Simulation summary

[r²SCAN] Ti4CoNi3Si4 (Pm): volume per atom = 13 Å3/atom
[MACE-MPA-0 (machine-learned potential)] CsReCl₆ (R-3m), under 2 GPa pressure: volume per atom = 29 Å3/atom